DFT results

Compound & Space group & Functional & Result \\
\hline
Li6O5AsBr & F-43m & DFT (r2SCAN) & E_hull 10 meV/atom; cohesive energy of the solid 4.14 eV per atom; crystallographic density D_x 3.07 g/cm3 \\
Ca3Rh4Ga4 & I-43m & DFT (r2SCAN) & L* value 78; a* 8; b* 7; C* 11 \\